CaSn4Se6 (space group P1); r2SCAN+rVV10; energy offset between the first and second valence bands: 0.24 eV